Within r²SCAN, magnesium oxide in Fm-3m (sheared along [11-2] on (111), cell otherwise free to relax) is found to have an interatomic distance of the most elongated Mg-O neighbor pair at 17.5% applied shear strain of 2.224 Å.